tetragonal Zn3Be2SSe4 in No. 119
functional: optPBE-vdW
atomic volume: 21 Å^3/atom

trigonal Sn4HfS4Se6 in No. 156, +2% isotropic strain within the (0001) plane
functional: r2SCAN+D3(BJ)
median photon energy hν for optical transitions: 4.809 eV
E_strain: 8.528 meV/atom
average in-plane stress (tensile positive): 2.717 GPa